Simulation summary

compound & symmetry & case & method & result & experiment \\
\hline
Y2VCu3 & R-3m & - & PET-OMat-S (machine-learned potential) & lowest optical-branch frequency at the BZ center (negative for an imaginary mode) 56.83 cm⁻¹ & - \\
β-W & - & (110)-plane biaxial strain: +2.4% & hybrid DFT (HSE06) & lowest optical-branch frequency at the BZ center (negative for an imaginary mode) 88.64 cm⁻¹ & - \\
ordered Hf$_{0.5}$Zr$_{0.5}$S$_{2}$ & P2/m, No. 10 & -3% strain along [010], no Poisson relaxation & r2SCAN+D3(BJ) & lowest optical-branch frequency at the BZ center (negative for an imaginary mode) 22.14 cm⁻¹ & - \\
PbO2 & I4/m & - & DFT (r2SCAN) & lowest optical-branch frequency at the BZ center (negative for an imaginary mode) 48.03 cm⁻¹ & - \\
ordered Sc$_{0.5}$Al$_{0.5}$N & R3m, No. 160 & pressure: 6 GPa & DFT (PBEsol) & lowest optical-branch frequency at the BZ center (negative for an imaginary mode) 154.8 cm⁻¹; average lattice thermal conductivity at room temperature 81.39 W/mK; in-plane (⊥ c) lattice thermal conductivity at room temperature 97.30 W/mK; lattice contribution to the c-axis thermal conductivity at room temperature 49.57 W/mK; directionally averaged lattice thermal conductivity at room temperature without isotope scattering 81.45 W/mK & - \\
tetragonal PtS & - & (100)-plane biaxial strain: -1.5% & DFT (r2SCAN) & lowest optical-branch frequency at the BZ center (negative for an imaginary mode) 108.7 cm⁻¹ & - \\
PbHgAg$_{2}$S$_{2}$TeSe & P1, No. 1 & - & DFT (PBEsol) & lowest optical-branch frequency at the BZ center (negative for an imaginary mode) 25.84 cm⁻¹ & - \\
ZrKF$_{5}$ & Immm, No. 71 & - & BLYP+U & lowest optical-branch frequency at the BZ center (negative for an imaginary mode) 43.56 cm⁻¹; ε$_{∞}$ (isotropic average) 1.881; directionally averaged long-wavelength refractive index 1.371 & - \\
AlAgS$_{2}$ & Pna2$_{1}$, No. 33 & - & DFT (r2SCAN) & lowest optical-branch frequency at the BZ center (negative for an imaginary mode) 36.40 cm⁻¹; ε$_{∞}$ (isotropic average) 5.223; directionally averaged long-wavelength refractive index 2.285 & AlAgS2 (chalcopyrite, I-42d): refractive index = 2.3 \\
CuSr$_{2}$O$_{3}$ & Immm, No. 71 & (001)-plane biaxial strain: -1.2% & SevenNet-0 (machine-learned potential) & lowest optical-branch frequency at the BZ center (negative for an imaginary mode) 112.2 cm⁻¹ & - \\
Al$_{2}$CuTi$_{3}$ & P4/mmm, No. 123 & - & hybrid DFT (HSE06) & lowest optical-branch frequency at the BZ center (negative for an imaginary mode) 119.1 cm⁻¹ & - \\
ordered Ga$_{0.75}$Al$_{0.25}$P$_{0.5}$As$_{0.5}$ & Pmm2, No. 25 & pressure: 1 GPa & DFT (PBEsol) & lowest optical-branch frequency at the BZ center (negative for an imaginary mode) 67.53 cm⁻¹ & - \\